{"compound": "Pd₃O₈", "space_group": "#148", "method": "PBEsol+SOC", "calculated band gap [eV]": 0.00}
{"compound": "LiRuF₆", "space_group": "#148", "method": "HISS", "calculated band gap [eV]": 4.77}
{"compound": "Ga₄AsPSb₂", "space_group": "#82", "system": "under uniaxial strain of +0.5% in the [100] direction", "method": "B3LYP", "calculated band gap [eV]": 0.94}
{"compound": "OsOBr2", "space_group": "Immm", "method": "vdW-DF-cx", "calculated band gap [eV]": 0.00}